Computed values

NaLiRaSnSe4 (I-4) was studied in rSCAN, where its strong-absorption edge at α = 10 × 10⁴ cm⁻¹ equals 2.921 eV, its reflectivity at 589 nm equals 19.34 %, its refractive index n (λ = 589 nm) equals 2.570, its extinction coefficient at 589 nm equals 0.000, its refractive index n (λ = 193 nm) equals 2.001 and its extinction coefficient at 193 nm equals 1.683.

Within r2SCAN+rVV10, tungsten thiotetrachloride (P-1) is found to have a strong-absorption edge at α = 10 × 10⁴ cm⁻¹ of 2.298 eV, a reflectivity at 589 nm of 25.06 %, a refractive index n (λ = 589 nm) of 2.993, an extinction coefficient at 589 nm of 0.181, a refractive index n (λ = 193 nm) of 1.881 and an extinction coefficient at 193 nm of 1.068.

Within HSE06, Lu2Pt2O7 (Fd-3m) (-2.4% biaxial strain in the (111) plane) is found to have a strong-absorption edge at α = 10 × 10⁴ cm⁻¹ of 4.487 eV, a reflectivity at 589 nm of 17.75 %, a refractive index n (λ = 589 nm) of 2.456, an extinction coefficient at 589 nm of 0.000, a refractive index n (λ = 193 nm) of 2.047 and an extinction coefficient at 193 nm of 1.493.

Within DD-r2SCANH, ZnIn2SnO6 (R3) is found to have a strong-absorption edge at α = 10 × 10⁴ cm⁻¹ of 4.813 eV, a reflectivity at 589 nm of 9.926 %, a refractive index n (λ = 589 nm) of 1.920, an extinction coefficient at 589 nm of 0.000, a refractive index n (λ = 193 nm) of 2.135 and an extinction coefficient at 193 nm of 0.370.